Calculated properties

When Ca3ZrZn4 (P4/mmm) is calculated with r²SCAN, the electrons per atom (filled shells, Zr 4d) is 3.6, the band centre from the Fermi level (filled shells, Zr 4d) is -1.68 eV, the electrons per atom (filled shells, Zn 3d) is 10 and the band centre from the Fermi level (filled shells, Zn 3d) is -7.22 eV.
We ran r2SCAN+rVV10 on C$_{2}$H$_{6}$O$_{6}$S$_{2}$Zn (Cc, No. 9) and found that its electrons per atom (filled shells, O 2p) is 4.8, its band centre from the valence band top (filled shells, O 2p) is -4.07 eV, its electrons per atom (filled shells, S 3p) is 2.4 and its band centre from the valence band top (filled shells, S 3p) is -4.92 eV.